Formula	Space group	Theory	DOS(E_F) (with SOC) [per eV per atom]
Sc4Rh2PtGa	R-3m, No. 166	r2SCAN	0.46
RhAu2Zn5	I4/mmm, No. 139	r2SCAN	0.25